DFT results

- amorphous InGaZnO4, Ga atom (with a share of the trapped electrons; neighbours O at 1.84, 1.88 and 1.89 Å; nearest metal In at 2.63 Å; 2.2 Å from the defect) at an O vacancy holding one H (charge -1; as H on metal; the missing O was bonded to 1 In and 3 Ga; nearest metals Ga at 2.0 Å, Ga at 2.2 Å, Ga at 2.5 Å, In at 2.5 Å and In at 2.9 Å): LAK on r2SCAN geometries (remark: such values missed their lab check; a learned potential made the glass; metals trap two of the electrons, and in HSE06 such forms are almost never as stable as charge +1) nuclear quadrupole coupling constant C_Q of ⁷¹Ga -14.7 MHz, EFG asymmetry parameter η 0.27